Calculated properties

compound	symmetry	theory	formation energy [eV per atom]
orthorhombic Ga1 N3 Sc2	Immm	MACE-MPA-0 (machine-learned potential)	-1.3